First-principles data

1. Ga$_3$Al$_3$NAs$_5$ (Pmm2), +1.6% equibiaxial strain in (001), other strain components zero: optB88-vdW effective mass of electrons 0.05 m0
2. tetragonal perovskite lead titanate: PBE (remark: doubtful) effective mass of electrons 0.77 m0
3. TaNbO$_5$ (Pmc2$_1$), +1.5% uniaxial deformation along [010], cell otherwise fixed: PBE (remark: doubtful) effective mass of electrons 1.13 m0
4. B$_6$P$_5$N (Cm): GFN1-xTB (tight binding) effective mass of electrons 0.72 m0
5. BaSnHfZrO$_6$ (I$\bar{4}$): mBJ (remark: doubtful) effective mass of electrons 0.58 m0
6. In$_2$GaAlS$_6$ (P$\bar{6}$m2), under 1 GPa pressure: PBE effective mass of electrons 0.11 m0
7. ZrSi$_4$C$_5$ (I$\bar{4}$): PBEsol effective mass of electrons 0.84 m0
8. BaTiSe2H2 (Pmm2): GLLB-SC effective mass of electrons 0.73 m0